First-principles data

Compound & Symmetry & Theory & Result \\
\hline
orthorhombic Lu$_5$Au$_2$Te$_2$ & Cmce, no. 64 & r2SCAN+rVV10 & color coordinate L* 72; colour parameter a* -2; CIELAB b* 14; C* 14 \\
orthorhombic Hf$_3$Bi & Cmcm, no. 63 & r²SCAN & unscreened free-carrier plasma energy ħω_p 3.23 eV; minimum unscreened plasma energy over polarizations 3.07 eV; lowest plasmon frequency 17.08 eV; percentage of solar radiation absorbed by an opaque slab 46 %; T$_{vis}$ of a 10 nm film 23 %; hyperbolic window width 0.00 eV \\
rhombohedral Mg$_3$Rh$_3$Sn & R$\bar{3}$m, no. 166 & r²SCAN & electric field gradient V$_{zz}$ at Sn 14.7 ×10²¹ V/m²; Sn-site field-gradient asymmetry parameter 0.00 \\
orthorhombic C$_{12}$H$_{16}$CoN$_2$O$_8$ & Imm2, no. 44 & r2SCAN+rVV10 & stiffness matrix element C$_{44}$ 18.5 GPa; stiffness matrix element C$_{55}$ 6.3 GPa; stiffness matrix element C$_{66}$ 0.4 GPa \\
monoclinic K$_2$Cd$_2$IrO$_6$ & C2/m, no. 12 & r²SCAN & size of the spin moment per iridium atom with spin-orbit interaction included 1.03 μ_B \\
tetragonal YPt$_7$Si$_2$ & I4/mmm, no. 139 & r²SCAN & yttrium 4d density of states at the Fermi energy per eV per yttrium atom 0.17; platinum 5d density of states at the Fermi energy per eV per platinum atom 0.20; silicon 3p density of states at the Fermi energy per eV per silicon atom 0.21 \\
tetragonal Co$_3$Ni$_2$ & P4/mmm, no. 123 & r²SCAN & unscreened free-carrier plasma energy ħω_p 7.03 eV; minimum unscreened plasma energy over polarizations 6.57 eV; lowest plasmon frequency 11.91 eV; plasmonic figure of merit −ε′/ε″ at 633 nm 0.42; percentage of solar radiation absorbed by an opaque slab 29 %; T$_{vis}$ of a 10 nm film 19 % \\
BaPtInSn2 & Imm2 & r²SCAN & Ba 5p electron count per atom (filled states) 6.0; Ba 5p-band center vs. E$_F$ (occupied states) -13.73 eV; Pt 5d electron count per atom (filled states) 9.1; Pt 5d-band center vs. E$_F$ (occupied states) -3.34 eV; In 5s electron count per atom (filled states) 1.3; In 5s-band center vs. E$_F$ (occupied states) -5.32 eV \\